Computed values

formula & space group & system & theory & remark & result \\
\hline
clean TiN(100) & - & reaction Ru(tmm)(CO)3 → Ru(tmm)(CO)2* + CO* (Ru(tmm)(CO)3 = tricarbonyl(trimethylenemethane)ruthenium) at a full inhibitor layer of bis(dimethylamino)dimethylsilane (bound by SiMe2(NMe2)2 → SiC4H12N* + C2H6N*; 1.1 per nm²), 10 Pa gas pressure, 1.78 nm² cell & transition-state theory on optB88-vdW//r²SCAN+rVV10 & not checked against measurements; its electronic state is in doubt; no saddle was found; the product can fall back, so it assumes a further step that takes 1 s; the products lie above the transition state; with estimated vibrations & log10 of net reaction events per site per second at 150 °C, disregarding competing reactions -15.5; log10 of net reaction events per site per second at 250 °C, disregarding competing reactions -15.1; log10 of net reaction events per site per second at 350 °C, disregarding competing reactions -14.8 \\
orthorhombic Na3B20 & No. 65 & r2SCAN-optimized geometry with lattice parameters c < a < b & PBEsol + Boltzmann transport with a constant mean free path & the same calculation in r2SCAN missed its lab check; a component's sign depends on the scattering that is assumed; so anisotropic that a polycrystal's value can lie far from the mean & 295 K ordinary Hall coeff. (low field, B along a, − for electrons, + for holes) 34.7 ×10⁻¹⁰ m³/C; ordinary RH (B ∥ b, B → 0, 295 K) 9.57 ×10⁻¹⁰ m³/C; weak-field ordinary Hall constant at 295 K for a c-axis field (positive if hole-like) -0.966 ×10⁻¹⁰ m³/C; ordinary Hall coefficient R0 in the weak-field limit at 295 K, averaged over directions (negative for electron-like carriers) 14.4 ×10⁻¹⁰ m³/C \\